## Sr3HfMn2O9 in P4mm, No. 99, -0.75% biaxial strain parallel to (001)
r²SCAN results
lattice constant a: 3.920 Å
c lattice constant: 11.65 Å
crystallographic density Dx: 6.446 g/cm3
average nearest-neighbour interatomic distance: 2.067 Å
smallest first-neighbour distance of strontium: 2.648 Å
maximum first-shell bond length around strontium: 2.955 Å

## Si2GeO6 in C222, No. 21, -2% biaxial strain parallel to (001)
LDA results
calculated lowest direct bandgap: 4.599 eV

## GaBi (gallium bismide) in F-43m, No. 216, keeping the GaSb lattice
PBEsol results
bulk modulus K: 67 GPa

## InGa2N3 in I-4m2, No. 119, +2% strain applied along the [001] axis
PBEsol results
remark: without LO-TO splitting
maximum zone-center phonon frequency (no LO-TO splitting): 644 1/cm